First-principles data

A surface O atom (bonded to H and 2 Al, and to Cu of the adsorbate; donating 2 H bonds to O; level with the adsorbate-free surface's top heavy atom) beside the adsorbed product of the step O-H* + [Cu(iPr-amd)]2 → O-Cu2(iPr-amd)* + HiPr-amd (iPr-amd = N,N'-diisopropylacetamidinato) on hydroxylated α-Al₂O₃(0001) (15.3 bridging OH/nm²) (coverage 0.73 per nm²) was studied in r2SCAN+rVV10 (remark: the product may have lower forms), where its O–H bond length equals 0.98 Å, its shortest O–Al bond equals 1.89 Å, its largest bond length d(O–Al) equals 1.99 Å, its bond length between surface O and adsorbate Cu equals 1.88 Å and its shortest donated H···O hydrogen-bond length equals 2.03 Å. An O atom (in C3H8AlO2; bonded to H and Al) of the adsorbed product of the step O-AlMe(OiPr)* + H2O → O-Al(OH)(OiPr)* + CH4 (earlier: AlMe2(OiPr) monomer binds at O-H and loses Me as CH4) on surface-hydroxylated m-HfO₂(-111) (2.3 OH_t and 2.3 OH_br per nm²) (coverage 0.76 per nm²) was studied in r2SCAN+rVV10 (remark: the product may have lower forms), where its O–H bond length equals 0.95 Å, its O–Al bond length equals 1.70 Å and its z − z(top heavy atom of the adsorbate-free surface) equals 2.2 Å. Within r2SCAN+rVV10, a surface O atom (bonded to H and 2 Zr, and to Si of the adsorbate; 0.2 Å above the adsorbate-free surface's top heavy atom) beside intact adsorbed trisilylamine on hydroxylated monoclinic ZrO2(-111), with 4.5 bridging OH per nm² (coverage 0.75 per nm²) is found to have an O–H bond length of 0.96 Å, a shortest O–Zr bond of 2.27 Å, a largest bond length d(O–Zr) of 2.74 Å and a bond length between surface O and adsorbate Si of 1.87 Å. Within r2SCAN+rVV10, a surface O atom (bonded to H and 3 Y; 0.2 Å above the adsorbate-free surface's top heavy atom) beside reacted EtOH (split into C2H5O (on Y) and H (on O)) on Y₂O₃(111) (bixbyite, clean surface) (coverage 0.52 per nm²) (remark: other products may be lower) is found to have an O–H bond length of 0.96 Å, a shortest O–Y bond of 2.40 Å and a largest bond length d(O–Y) of 2.45 Å.